Simulation summary

[Ru(C$_{5}$H$_{7}$O$_{2}$)(OH)(H$_{2}$O)$_{3}$]⁺(aq), octahedral, doublet, ligand bound by 2 carbonyl O; ligand, in any protonation state: acetylacetonate by B3LYP-D4/C-PCM with 12 explicit outer waters -> mean bond length from Ru to the ligand's carbonyl O 2.025 Å, mean bond length from Ru to hydroxide 1.990 Å, mean bond length from Ru to water 2.078 Å, number of hydrogen bonds donated to the outer waters 6, number of hydrogen bonds accepted from the outer waters 4
amorphous InGaZnO$_{4}$ cooled from the melt at 3 K/ps, In atom (bonded to 5 O at 2.06 to 2.20 Å), defect-free, quenched sample 3 by HSE06 on r²SCAN geometries (remark: such values missed their lab check, which had only other elements; a learned potential made the glass) -> quadrupole coupling C_Q of ¹¹⁵In -270 MHz
GaN(0001) surface with 75% of the surface Ga sites terminated by NH$_{2}$ and 25% by NH$_{3}$, band of the rock of NH3 bonded to Ga (mixed with the wag of NH2 bonded to Ga; the higher in wavenumber of 2 such; 3 modes per cell), 1.0 nm² cell by PBEsol (remark: the slab has an unscreened polarization field) -> harmonic wavenumber (intensity-weighted mean) 953 cm-1
gaseous CClBr⁻, doublet, anion of: bromochloromethylene by ωB97X-D3(BJ) -> zero-point energy 0.075 eV